DFT results

| Compound | Space group | Case | Functional | Remark | E_form [eV] |
|---|---|---|---|---|---|
| KBi2 | Fd-3m | neutral K vacancy, 24-atom cell, Bi-rich | PET-OMat-S (machine-learned potential) | - | 0.32 |
| TaNbS3Se | P3m1, no. 156 | neutral Nb-site vacancy, 24-atom host supercell, chemical potentials taken from the elemental phases | LDA | doubtful: it includes the strain energy of another functional's geometry | 6.04 |
| MgSc4CdAl2 | R-3m, no. 166 | neutral antisite Al on the Cd sublattice, 32-atom host supercell, chemical potentials taken from the elemental phases | PBE | doubtful: it includes the strain energy of another functional's geometry | -0.51 |
| MgAg6Cl8 | Fm-3m | neutral Cl vacancy (6-fold site), 30-atom cell, from the pure elements | LDA | doubtful: it includes the strain energy of another functional's geometry | 1.80 |
| Cs4PCl | Pmc21 | neutral Cl vacancy, 24-atom cell, from the pure elements | PBEsol | doubtful: it includes the strain energy of another functional's geometry | 3.99 |
| ScAgO2 | P63/mmc | neutral Ag-on-Sc antisite, 32-atom cell, from the pure elements | MACE-MPA-0 (machine-learned potential) | - | 9.27 |
| Al2AsSb | P3m1, no. 156 | neutral antisite Al on the As sublattice (site 2 of 3), 48-atom host supercell, chemical potentials taken from the elemental phases | r²SCAN | doubtful | 3.43 |
| tetragonal perovskite lead titanium oxide | - | neutral native Ti interstitial, 30-atom host supercell, chemical potentials taken from the elemental phases | LDA | doubtful: it includes the strain energy of another functional's geometry | 0.84 |
| MgZnAl4O8 | F-43m, no. 216 | neutral antisite Zn on the Al sublattice, 28-atom host supercell, chemical potentials taken from the elemental phases | PBE | doubtful: it includes the strain energy of another functional's geometry | 6.12 |
| IrCuAl4 | I422, no. 97 | neutral interstitial O atom, 24-atom host supercell, chemical potentials taken from the elemental phases | r²SCAN | - | -4.39 |
| WMoS2Te2 | P-6m2 | neutral Mo-on-Te antisite, under -1.6% of biaxial strain in the (0001) plane (on the ordered crystal's own axes), 24-atom cell, from the pure elements | PBE | doubtful: it includes the strain energy of another functional's geometry | 3.17 |
| CdHg3Zn2Te6 | P1, no. 1 | neutral native Hg interstitial, 24-atom host supercell, chemical potentials taken from the elemental phases | PBEsol | - | 0.92 |
| Ba2CuO2Cl | R-3m, no. 166 | neutral Cl-site vacancy, 24-atom host supercell, chemical potentials taken from the elemental phases | r²SCAN | doubtful: it includes the strain energy of another functional's geometry | 4.87 |
| MgCdSSe | Pmm2, no. 25 | neutral antisite S on the Se sublattice (site 1 of 3), 24-atom host supercell, chemical potentials taken from the elemental phases | MACE-MPA-0 (machine-learned potential) | - | -0.30 |
| half-Heusler ScNiSb | - | neutral Sb-site vacancy, 48-atom host supercell, chemical potentials taken from the elemental phases | r²SCAN | - | 5.34 |
| ZrTiN2 | P4/mmm, no. 123 | neutral N-site vacancy (next to 4 Ti and 2 Zr), referenced to the elemental phases, 32 atoms per supercell, biaxial ε_∥ = +1.5% in (001) | SevenNet-0 (machine-learned potential) | - | 2.51 |
| AuCd | R-3m | neutral Au vacancy, 32-atom cell, Au-rich | PET-OMat-S (machine-learned potential) | - | 0.26 |
| Y3Sc2GaN6 | P3m1, no. 156 | neutral Y-site vacancy (site 3 of 3), 36-atom host supercell, chemical potentials taken from the elemental phases | PBEsol | - | 8.76 |
| Mo3ReS8 | Pmm2 | neutral S vacancy (site 1 of 4), 24-atom cell, from the pure elements | PBE+D3(BJ) | - | 3.23 |
| CuAu-ordered silver indium diselenide | - | neutral antisite Ag on the In sublattice, 32-atom host supercell, chemical potentials taken from the elemental phases | PBEsol | - | 1.71 |
| ZnSiN2 | R3m | neutral N vacancy (next to 1 Si), 28-atom cell, from the pure elements | PBE | doubtful: it includes the strain energy of another functional's geometry | 1.75 |
| In4PAs3 | Amm2 | neutral In vacancy (next to 4 As), 32-atom cell, from the pure elements | PET-MAD-S 1.6+D3(BJ) (machine-learned potential) | - | 3.86 |
| InPS4 | I-4, no. 82 | neutral In-site vacancy, 30-atom host supercell, chemical potentials taken from the elemental phases | PBE | - | 3.93 |
| In6GaAs7 | P1, no. 1 | neutral native Ga interstitial, 28-atom host supercell, chemical potentials taken from the elemental phases | PBEsol | - | 1.79 |